Calculated properties

Task: estimate the HSE06 on r2SCAN+rVV10 geometries result for ZrO2 in the tetragonal P42/nmc phase with 3.12% aluminum and 3.12% vanadium substitution on the cation sublattice (stress-free, Zr30AlVO64 SQS supercell, one configuration) (remark: not checked against measurements).
Answer: highest occupied state relative to that of the ferroelectric Pca2_1 phase (anion alignment) -0.16 eV and anion-aligned conduction band edge, with the polar Pca21 phase's conduction band edge as zero 0.53 eV

Task: estimate the harmonic transition-state theory on r2SCAN+rVV10//rev-vdW-DF2 result for chd* → cyclo[CH2CHCHCHCHCH]* + H* on the (110) facet of Mo precovered with 2.9 (CH3)3CN per square nanometre (1.75 nm² cell, chd: 1,3-cyclohexadiene) (remark: the same calculation in rev-vdW-DF2 missed its lab check on clean surfaces' barriers; may be too fast, as any rise to the separated fragments isn't counted).
Answer: lg(k_fwd/s⁻¹) at 200 °C 10.3, lg(k_fwd/s⁻¹) at 300 °C 10.8 and lg(k_fwd/s⁻¹) at 400 °C 11.1

Q: What does r2SCAN+rVV10 give for the etch step *TiCl2 + *O + HF(g) + H2O(g) → *TiCl2-F + *O-H + H2O(g), where F is shared with Ti (HF splitting its H-F bond over TiCl2 and O, with H2O as the proton's relay) on chlorinated rutile TiO2(110), with 2.6 terminal Cl and 2.6 bridging Cl per nm² (at a site where one Ti atom starts bonded to O at 1.83, O at 1.84, O at 1.96, O at 2.01, Cl at 2.47, Cl at 2.50 Å, 1.15 nm² cell) (remark: not checked against measurements; a barrierless path may exist; a higher saddle may lie on the way; includes the strain of a crowded layer; other bonds change too; sensitive to the slab's thickness; the barrier may be largely the molecule's release from another site; the product isn't quite the equation's; the saddle covers only a later part of the step; the saddle covers only part of the step)?
A: The reverse reaction barrier with the products still adsorbed is 0.23 eV.

Q: What does r2SCAN+rVV10 give for the ligand transfer F* + TiCl4 → Cl* + TiFCl3, which hands Cl to a top Zr atom (originally bonded to 6 F; already with 2 Cl in place of as many F) on β-ZrF4(100) (1.54 nm² cell) (remark: other bonds change too)?
A: The zero-point energy correction to the reaction energy, from separated reactants to separated products is 0.00 eV.